Calculated properties

TiN(111), with a full layer of O in the places of the next N, and H on one O in three, N atom (in C2H8N, which has no bond to the surface; bonded to 2 H and 2 C; donating 2 H bonds to O) of reacted HNMe2 (turned into C2H8N (with H from the slab, with no bond to the surface)), coverage 1.08 per nm²
functional: r2SCAN ΔSCF on r2SCAN+rVV10 geometries
remark: not checked against measurements; an idealized termination; other products may be lower
initial-state part of the N 1s shift (relative to N bonded to H and 2 C in gaseous HNMe2, after adding the adsorbate-free surface's work function): 3.27 eV